Task: estimate the optB86b-vdW on r²SCAN geometries result for Li solute in titanium silicide TiSi₂ (space group Fddd, no. 70) (Δμi ≤ 0 and vacancy E_f ≥ 0 as the only bounds on the rich limits, no limits from other compounds) (remark: the same calculation in r2SCAN missed its lab check).
Answer: equilibrium activation energy for diffusion by the Si vacancy mechanism, relative to its most stable site (Ti-rich limit) 2.28 eV and activation energy for Si-vacancy-mediated diffusion at equilibrium under Si-rich conditions, referenced to the most stable site 3.62 eV

Task: estimate the optB86b-vdW on r²SCAN geometries result for Pt solute in cobalt silicide CoSi₂ (space group Fm3̄m, no. 225) (Δμi ≤ 0 and vacancy E_f ≥ 0 as the only bounds on the rich limits, no limits from other compounds) (remark: the same calculation in r2SCAN missed its lab check; this route is in doubt).
Answer: equilibrium activation energy for diffusion by the Si vacancy mechanism, relative to its most stable site (Co-rich limit) 3.11 eV and activation energy for Si-vacancy-mediated diffusion at equilibrium under Si-rich conditions, referenced to the most stable site 5.30 eV

Task: estimate the PBEsol on r²SCAN geometries result for Cu solute in tantalum silicide TaSi₂ (space group P6₂22, no. 180) (Δμi ≤ 0 and vacancy E_f ≥ 0 as the only bounds on the rich limits, no limits from other compounds) (remark: the same calculation in r2SCAN missed its lab check).
Answer: equilibrium activation energy for diffusion by the Si vacancy mechanism, relative to its most stable site (Ta-rich limit) 2.61 eV and activation energy for Si-vacancy-mediated diffusion at equilibrium under Si-rich conditions, referenced to the most stable site 3.49 eV

Q: What does PBEsol on r²SCAN geometries give for Al solute in tungsten silicide WSi₂ (space group I4/mmm, no. 139) (Δμi ≤ 0 and vacancy E_f ≥ 0 as the only bounds on the rich limits, no limits from other compounds) (remark: the same calculation in r2SCAN missed its lab check; may not be converged with the cell's size; this route is in doubt)?
A: The equilibrium activation energy for diffusion by the Si vacancy mechanism, relative to its most stable site (W-rich limit) is 2.44 eV and the activation energy for Si-vacancy-mediated diffusion at equilibrium under Si-rich conditions, referenced to the most stable site is 3.11 eV.

Q: What does optB86b-vdW on r²SCAN geometries give for dissolved Al in MoSi2 (space group I4/mmm) (rich limits set by the pure elements or spontaneous vacancies, ignoring other compounds) (remark: the same calculation in r2SCAN missed its lab check; may not be converged with the cell's size; this route is in doubt)?
A: The equilibrium activation energy for diffusion by the Si vacancy mechanism, relative to its most stable site (Mo-rich limit) is 2.24 eV and the activation energy for Si-vacancy-mediated diffusion at equilibrium under Si-rich conditions, referenced to the most stable site is 2.93 eV.